1. reactant-side complex (gas-phase ligand exchange, WOF4 + SiCl(CH3)3 → WOClF3 + SiF(CH3)3), S = 0: ωB97X-D3(BJ) d(Si–F) for the bond formed by the reaction 3.34 Å, Mayer bond order (MBO) of the Si–F bond created during the reaction 0.00